According to transition-state theory on r2SCAN+rVV10, the reaction O-H* + Ru(acac)2(CO)2 → O-Ru(acac)(CO)2* + Hacac (Ru(acac)2(CO)2 = bis(acetylacetonato)dicarbonylruthenium) at a full inhibitor layer of (dimethylamino)trimethylsilane (bound by SiMe3(NMe2) + H* → SiC3H9* + C2H7N; 0.7 per nm²) on SiOCH, modeled as methylated amorphous SiO2 with 2.8 Si-CH3 and 1.4 OH per nm² (1.45 nm² cell, gas at 10 Pa) (remark: not checked against measurements; one patch of a glass that a learned potential made; the slab may have a lower form; with estimated vibrations) has an Arrhenius activation energy for desorption of the gaseous product at 250 °C of 1.17 eV, a log10(A_des / s⁻¹) for the gaseous product at 250 °C of 18.8 and a log10 k_des (k_des in s⁻¹) for the gaseous product at 250 °C of 7.5.